Calculated properties

Calculations on solid In(iPr-guan)3 (2 formula units per primitive cell of the P-1 molecular crystal) with rev-vdW-DF2 yield an average In-N bond distance of 2.293 Å, a minimum intermolecular H–H distance of 2.22 Å, a nearest C–H distance between neighboring molecules of 2.83 Å and a minimum intermolecular C–C distance of 3.55 Å. With rev-vdW-DF2, we obtain for solid In(C9H15N2)(Me)2 (C9H15N2 has SMILES CC(C)(C)NCc1ccc[n-]1) (molecular solid in P21/c, primitive cell of 4 formula units, assumed to pack like the corresponding aluminum compound) (remark: the real compound may be bridged, and far less volatile) an average In-N bond distance of 2.265 Å, an average In-C bond distance of 2.174 Å, a nearest C–H distance between neighboring molecules of 2.32 Å, a minimum intermolecular H–H distance of 2.26 Å, a nearest N–H distance between neighboring molecules of 2.74 Å and a nearest In–C distance between neighboring molecules of 3.93 Å.